First-principles data

HSE06 on r2SCAN geometries predicts that GaN (P63mc) at a doping level of 1.2×10²¹ cm⁻³ (2.78% substitution of Ga by Zn) (periodic array of neutral dopants, at the undoped r2SCAN lattice, no spin-orbit coupling) (remark: not checked against measurements; its carriers are neither clearly free nor bound) has a band velocity relative to the undoped band's (corrected for the array's band folding, valence band, at the level that one hole per dopant would reach) of 1.03, an unfolded valence-band spectral weight retained at the filling level for one hole per dopant atom of 74 %, a share of the band on Zn (valence band, at the level that one hole per dopant would reach) of 4.9 % and a share of the band on the replaced atom before doping (valence band, at the level that one hole per dopant would reach) of 0.6 %. HSE06 on r2SCAN geometries gives an O atom (bonded to 2 Ga; 3.88 Å from the defect) at interstitial H (charge -1; as a hydroxyl; nearest metals Zn at 2.5 Å, Zn at 2.7 Å, Zn at 2.8 Å, Ga at 2.9 Å and Ga at 3.0 Å) in amorphous oxide of Ga and Zn in the atomic ratio 1:2 (remark: such values missed their lab check; a learned potential made the glass; it may ionize in a larger cell; metals trap two of the electrons, and in HSE06 such forms are almost never as stable as charge +1) a NQCC C_Q for ¹⁷O of -5.20 MHz. one-shot HSE06 on r2SCAN+rVV10 orbitals and geometries predicts that a free-standing ZrO₂ slab (parent phase: non-polar orthorhombic Pbcn, orientation: (001), cation layers: 5) (indexed on a 5.0 × 5.6 × 5.2 Å cell, bare) (remark: not checked against measurements; the Pbcn crystal isn't quite a minimum) has a γ_surf (mean of both faces) of 1.6 J/m² and an E − E(bulk monoclinic P21/c) of 685.8 meV per cation. RPBE//rev-vdW-DF2 gives AlH₂(a) → AlH(a) + H(a) on the W(110) facet (remark: this method puts whole depositions too far uphill) a ΔE of reaction with adsorbates at infinite separation of -0.06 eV. RPBE ΔSCF on r2SCAN+rVV10 geometries predicts that a surface N atom (bonded to 3 Ti, and to Ti of the adsorbate; level with the adsorbate-free surface's top heavy atom) beside the adsorbed product of the step N-H* + TiCl4 → N-TiCl3* + HCl on TiN(111) with a full NH adlayer extending the nitrogen sublattice (coverage 1.08 per nm²) (remark: its lab check passed, but had no case like this; an idealized termination; the product may have lower forms) has a N 1s core-level binding energy (CLBE, Fermi-level reference, aligned to one measured peak) of 396.07 eV and a ΔBE(N 1s) vs. the substrate peak of -1.15 eV. DFT (LDA) predicts that AlN, layered hexagonal, buckling suppressed by constraint, cation-site dopants Ca (16.7%) and Si (16.7%) (stress-free, one quasi-random Al32Ca8Si8N48 cell) (remark: the same calculation in HSE06 missed its lab check) has a calculated E_gap (counting any defect levels) of 2.2 eV. DFT-PBEsol gives polar orthorhombic HfO₂ (space group 29) with a cation-site Ce fraction of 6.25% ((111) film at 0% biaxial strain, one quasi-random Hf30Ce2O64 cell, single domain, axis 1 the long one and 3 along the polarization as counted from fluorite) (remark: not checked against measurements) an e33 of -1.37 C/m2, an e31 of -1.49 C/m2, an e32 of -1.39 C/m2, an e15 of -0.19 C/m2 and an e24 of 0.69 C/m2. HSE06 ΔSCF on r2SCAN+rVV10 geometries gives a Si atom (in C3H9Si; bonded to 3 C, and to O of the surface) of reacted SiMe3Cl (split into C3H9Si (on O) and Cl (on Mg)) on clean MgO(100) (coverage 0.71 per nm²) (remark: its lab check passed, but had no case like this; other products may be lower) an E_B(Si 2p3/2) (adsorbate-free surface E_vac = 0, calibrated to one experimental line) of 105.52 eV.